DFT results

Within DFT-PBEsol, zinc blende beryllium sulfide (F-43m) is found to have an isotropic shear modulus μ (Hill approximation) of 66.21 GPa, a Young's modulus (Voigt–Reuss–Hill average) of 162.0 GPa, an elastic stiffness c11 of 160.5 GPa, an elastic stiffness c12 of 65.94 GPa and an elastic stiffness c44 of 82.95 GPa.
Within DFT-PBEsol, ordered KI0.75Br0.25 (Pm-3m) is found to have an isotropic shear modulus μ (Hill approximation) of 6.47 GPa, a Young's modulus (Voigt–Reuss–Hill average) of 16.61 GPa, a highest zone-center phonon frequency of the computed cell of 119.2 cm^-1, an E_mix (ref. KI and KBr, both Fm-3m) of 12.10 meV atom⁻¹, a ν_VRH of 0.283 and a polycrystalline longitudinal elastic wave velocity vl of 2.630 km s⁻¹.
Within DFT-PBEsol, ordered SrSe0.5S0.5 (P4/mmm) is found to have an isotropic shear modulus μ (Hill approximation) of 31.67 GPa, a Young's modulus (Voigt–Reuss–Hill average) of 78.14 GPa, a highest zone-center phonon frequency of the computed cell of 184.2 cm^-1, an E_mix (ref. SrS and SrSe, both Fm-3m) of 14.24 meV atom⁻¹, a ν_VRH of 0.234 and a polycrystalline longitudinal elastic wave velocity vl of 4.659 km s⁻¹.
CaCN2 (calcium cyanamide) (R-3m) (biaxially strained by +1.5% in the (0001) plane) was studied in DFT-PBEsol, where its isotropic shear modulus μ (Hill approximation) equals 19.51 GPa, its Young's modulus (Voigt–Reuss–Hill average) equals 53.47 GPa, its elastic stiffness c11 equals 97.06 GPa, its elastic stiffness c12 equals 33.15 GPa and its elastic stiffness c13 equals 51.63 GPa.
Experiment gives InSb (F-43m) at ambient pressure a shear modulus of 23 GPa (isotropic average). Experiment gives InSb (cubic, F-43m) at ambient pressure a C44 of 30.2 GPa (single crystal, 298 K). Experiment gives InSb (sphalerite, F-43m) at ambient pressure a Poisson's ratio of 0.27. Experiment gives InSb (zincblende, F-43m) at ambient pressure a Young's modulus of 61.9 GPa (isotropic polycrystal average), a C11 of 67.2 GPa (298 K) and a C12 of 36.7 GPa (298 K). zinc blende indium antimonide (P = 2 GPa) was studied in PET-OMAD-S (machine-learned potential), where its isotropic shear modulus μ (Hill approximation) equals 22.03 GPa, its Young's modulus (Voigt–Reuss–Hill average) equals 57.19 GPa, its elastic stiffness c11 equals 65.71 GPa, its elastic stiffness c12 equals 37.99 GPa, its elastic stiffness c44 equals 30.05 GPa and its ν_VRH equals 0.298.
Within PET-OMat-S (machine-learned potential), InCuAg (F-43m) is found to have an isotropic shear modulus μ (Hill approximation) of 12.35 GPa, a Young's modulus (Voigt–Reuss–Hill average) of 34.94 GPa, an elastic stiffness c11 of 82.76 GPa, an elastic stiffness c12 of 60.82 GPa, an elastic stiffness c44 of 13.37 GPa and a ν_VRH of 0.414.
Within Stillinger-Weber (force field), ordered HgS0.5Se0.5 (P3m1) is found to have an isotropic shear modulus μ (Hill approximation) of 21.30 GPa, a Young's modulus (Voigt–Reuss–Hill average) of 57.09 GPa, an elastic stiffness c11 of 89.76 GPa, an elastic stiffness c12 of 46.86 GPa, an elastic stiffness c13 of 42.13 GPa and an elastic stiffness c33 of 93.57 GPa.
B2 AlIr (Pm-3m) was studied in PET-OMAD-S (machine-learned potential), where its isotropic shear modulus μ (Hill approximation) equals 113.7 GPa, its Young's modulus (Voigt–Reuss–Hill average) equals 292.3 GPa, its elastic stiffness c11 equals 349.6 GPa, its elastic stiffness c12 equals 165.8 GPa, its elastic stiffness c44 equals 131.0 GPa and its ν_VRH equals 0.285.